Calculated properties

## gaseous GaMe(OiPr)⁻, singlet, anion of: isopropoxo(methyl)gallium
ωB97X-D3(BJ) results
zero-point energy: 3.570 eV

## gaseous IrCp(NH3)⁻, doublet, rearranged, anion of: ammine(cyclopentadienyl)iridium
ωB97X-D3(BJ) results
zero-point energy: 3.248 eV

## gaseous PN⁻, doublet, anion of: phosphorus mononitride
ωB97X-D3(BJ) results
zero-point energy: 0.076 eV
harmonic wavenumber: 1223 cm-1

## gaseous Hf(NEt2)4⁺, doublet, cation of: tetrakis(diethylamido)hafnium
ωB97X-D3(BJ) results
zero-point energy: 15.217 eV

## gaseous BH(OH)⁺, singlet, cation of: hydrido(hydroxo)boron
ωB97X-D3(BJ) results
zero-point energy: 0.646 eV
lowest harmonic wavenumber: 213 cm-1
highest harmonic wavenumber: 3812 cm-1

## gaseous Ga(NH2)3, name: triamidogallium
ωB97X-D3(BJ) results
zero-point energy: 2.069 eV

## gaseous HCOF, name: formyl fluoride
ωB97X-D3(BJ) results
zero-point energy: 0.572 eV

## gaseous GaH2F⁻, doublet, anion of: fluorodihydridogallium
ωB97X-D3(BJ) results
zero-point energy: 0.358 eV

## gaseous SiMe3(OiPr)⁺, doublet, cation of: isopropoxytrimethylsilane
ωB97X-D3(BJ) results
zero-point energy: 5.672 eV

## gaseous GeMe4, name: tetramethylgermane
ωB97X-D3(BJ) results
zero-point energy: 3.996 eV

## gaseous Ga(O)Me⁺, doublet, cation of: methyloxogallium
ωB97X-D3(BJ) results
zero-point energy: 1.009 eV
lowest harmonic wavenumber: 148 cm-1
highest harmonic wavenumber: 3154 cm-1

## gaseous GeMe3(SiMe3)⁺, doublet, cation of: trimethyl(trimethylsilyl)germane
ωB97X-D3(BJ) results
zero-point energy: 6.041 eV

## gaseous SiBr(OMe)2⁺, singlet, cation of: bromodimethoxosilicon
ωB97X-D3(BJ) results
zero-point energy: 2.409 eV

## gaseous BHBr2, name: dibromoborane
ωB97X-D3(BJ) results
zero-point energy: 0.381 eV

## gaseous ZrCl3(NMe2), name: trichloro(dimethylamido)zirconium
ωB97X-D3(BJ) results
zero-point energy: 2.344 eV

## gaseous InMe2(dmae)⁺, doublet, cation of: (2-dimethylaminoethoxo)dimethylindium
ωB97X-D3(BJ) results
zero-point energy: 5.887 eV

## gaseous GeH2(iPr)⁺, singlet, cation of: dihydrido(isopropyl)germanium
ωB97X-D3(BJ) results
zero-point energy: 2.963 eV

## gaseous WEtF5, name: ethylpentafluorotungsten
ωB97X-D3(BJ) results
zero-point energy: 2.110 eV

## gaseous GaCl3(OMe2), name: trichloro(dimethyl ether)gallium
ωB97X-D3(BJ) results
zero-point energy: 2.371 eV

## gaseous Zr(SH)3⁺, singlet, cation of: tris(sulfanyl)zirconium
ωB97X-D3(BJ) results
zero-point energy: 0.726 eV
lowest harmonic wavenumber: 69 cm-1
highest harmonic wavenumber: 2688 cm-1

## gaseous LaI2⁺, singlet, cation of: lanthanum diiodide
ωB97X-D3(BJ) results
zero-point energy: 0.033 eV

## gaseous RuO2⁺, doublet, cation of: ruthenium dioxide
ωB97X-D3(BJ) results
zero-point energy: 0.150 eV

## gaseous RhOF2⁻, triplet, anion of: difluorooxorhodium
ωB97X-D3(BJ) results
zero-point energy: 0.152 eV

## gaseous GaHF2⁺, doublet, rearranged, cation of: difluorohydridogallium
ωB97X-D3(BJ) results
zero-point energy: 0.360 eV